crystal, symmetry, theory, band gap used in the calculation (HSE06 with spin-orbit coupling) [eV]
Cu2CdSiTeSe3, Cm, r2SCAN's bands fitted to HSE06's (with spin-orbit coupling), 1.31